When Ag$_2$Ca$_4$Sr(100) (space group P2$_1$/m) (film 7.7 angstroms in thickness) is calculated with DFT (PBEsol), the vacuum work function is 3.05 eV. When the (010) surface of ZrTiSiGe (space group Pm) (9.2 Å film) is calculated with r2SCAN meta-GGA, the vacuum work function is 3.75 eV. When a (10$\bar{1}$0)-oriented film of CoGeTi (approximately 10 Å thick, indexed in the ordered unit cell, with Pd on the outermost Co sites) is calculated with SOGGA, the vacuum work function is 4.78 eV. We ran HSE12 on the (100) surface of TaNb2Si2 (space group P4/mbm) (13.4 Å film) and found that its vacuum work function is 4.30 eV. We ran MS1 on Ag$_6$Pt$_5$(100) (space group C2/m) (film 9.1 angstroms in thickness) and found that its vacuum work function is 5.27 eV. When InPt$_4$Sc$_3$(10$\bar{1}$0) (space group R$\bar{3}$m) (film 6.6 angstroms in thickness) is calculated with r²SCAN+SOC, the vacuum work function is 3.68 eV. When Mn$_3$Nb$_2$Ta(110) (space group P4/mmm) (film 8.6 angstroms in thickness) is calculated with AM05, the vacuum work function is 4.25 eV. We ran r2SCAN meta-GGA on the (100) surface of CaRh2GaSi (space group I4mm) (4.1 Å film) and found that its vacuum work function is 4.09 eV. We ran r2SCAN meta-GGA on Cu$_4$RhZn$_5$(110) (space group P4/mmm) (film 4.2 angstroms in thickness) and found that its vacuum work function is 4.61 eV. When Ir$_2$LaMg$_4$(100) (space group P4$_2$/mnm) (film 4.2 angstroms in thickness) is calculated with HSE06 hybrid DFT, the vacuum work function is 3.49 eV. We ran rev-vdW-DF2 on Mo$_2$RuTi$_2$(110) (space group I4/mmm) (film 4.4 angstroms in thickness) and found that its vacuum work function is 4.59 eV. We ran r²SCAN+D3(BJ)-ATM+SOC on Ag$_8$Al$_3$(100) (space group C2/m) (film 8.8 angstroms in thickness) and found that its vacuum work function is 4.17 eV.